Calculated properties

- silica (SiO2), slab model of the (001) surface, approx. thickness 9 Å, Se instead of the outermost O: PBE0@PBE ionization energy 7.62 eV